[LDA] PtSnS4 (C2/m): volume per atom = 20 Å³ per atom
[r2SCAN] Zr3Sc2Zn (P4/mmm): volume per atom = 22 Å³ per atom
[PBEsol] CuPt (P4/nmm): lowest q = 0 optical phonon frequency ν_opt (minus sign if imaginary) = 91.17 1/cm
[PET-OMAD-S (machine-learned potential)] Cd4MgTe5 (R-3m): lowest q = 0 optical phonon frequency ν_opt (minus sign if imaginary) = 31.53 1/cm
[r2SCAN] Ba3HfZr2O9 (P-3m1), +2.25% [0001]/[11-20] shear strain: calculated E_gap = 3.8 eV
[HISS+SOC] AgCuZn2 (I-4m2): calculated E_gap = 0.0 eV
[PBEsol] NbIrP (P-62m): incompressibility = 264 GPa
[vdW-DF2] ZrPtPd2 (P4/mmm): volume per atom = 18 Å³ per atom